Simulation summary

Compound & Space group & Method & Result \\
\hline
Li7PuO6 & R3 & r²SCAN+U & local magnetic moment on Pu 2.76 μ_B \\
ThZr2F12 & C2/m & r²SCAN with spin–orbit coupling & hole-band spin splitting 0.00 meV; spin-splitting parameter α of the valence band 0.00 eV Å; SOC-induced conduction-band spin splitting 0.00 meV; spin-splitting coefficient α for conduction electrons 0.00 eV Å \\
La$_2$FeIr$_4$Ge$_3$ & P-4m2 & r2SCAN & volume 18.5 A^3/atom \\
HfSeS & P21/m & r²SCAN+rVV10 & enthalpy of formation -1.67 eV atom⁻¹ \\
Cs2NbI5Br & I4mm & r²SCAN+rVV10 & density of states effective mass for electrons 2.0 m_0; electron effective density of states (Nc) at 300 K 7.3e+19 cm⁻³; gap to the next-higher conduction band in the same spin channel 0.07 eV; m$_h$* 7.5 m_0; m$_h$* (DOS) 5.5 m_0; hole effective density of states (Nv) at 300 K 3.3e+20 cm⁻³ \\
Ti$_9$Te$_{16}$ & P2/m & r²SCAN+rVV10 & mean Bader charge on titanium atoms 1.45 e; mean Bader charge on tellurium atoms -0.81 e \\
Na2AgZnF8 & P-1 & HSE06 & largest sphere-integrated Zn moment magnitude 0.31 μ_B; largest sphere-integrated F moment magnitude 0.18 μ_B \\
Li7In2 & P-3m1 & r2SCAN & In 5s partial density of states at the Fermi level per eV per In atom 0.043; In 5p partial density of states at the Fermi level per eV per In atom 1.54 \\